Simulation summary

crystal  space group  case  functional  remark  result
γ-InSe  -  interstitial zinc  DFT-HSE06  a further charge may be stable; a lower state may be missing; this method missed its lab check  q_max (stable charge states) 2 e; minimum stable charge q_min 0.00 e
zinc-blende InP  -  interstitial gold  DD-RSH-CAM  a lower state may be missing; this method missed its lab check  q_max (stable charge states) 1 e; minimum stable charge q_min 0.00 e
hexagonal La2O3  No. 164  ruthenium atom occupying a lanthanum lattice site  DD-RSH-CAM  a further charge may be stable; the carriers may be the host's own; a charge may not be stable  q_max (stable charge states) 5 e
C  Fd-3m  interstitial Na  r2SCAN with HSE06 band edges  the carriers may be the host's own; a lower state may be missing; a further charge may be stable  q_max (stable charge states) 1 e; minimum stable charge q_min 0.00 e
Ta3N5  No. 63  titanium atom occupying a tantalum lattice site, on the 4c site with 6 N neighbours at a mean 2.08 Å  r2SCAN with HSE06 band edges  this method missed its lab check  q_max (stable charge states) 3 e; minimum stable charge q_min -1 e
cubic perovskite TiSrO3  -  sodium atom occupying a titanium lattice site  r2SCAN with HSE06 band edges  a further charge may be stable  q_max (stable charge states) 0.00 e; minimum stable charge q_min -3 e
trigonal YOF  -  antimony atom occupying an yttrium lattice site  r2SCAN with HSE06 band edges  a further charge may be stable  q_max (stable charge states) 2 e; minimum stable charge q_min 0.00 e
CaF2  No. 225  zinc atom occupying a calcium lattice site  r2SCAN with HSE06 band edges  a further charge may be stable  q_max (stable charge states) 0.00 e; minimum stable charge q_min -2 e